Calculated properties

Crystal	Space group	Functional	Formation energy referenced to the R3m phases of Hg₃CdSe₂Te₂ and Hg₃CdS₂Te₂ [meV atom⁻¹]
monoclinic Hg₆Cd₂SeS₃Te₄	Pm	r2SCAN	-2.681
monoclinic Hg₆Cd₂Se₃STe₄	Pm	r2SCAN	-2.730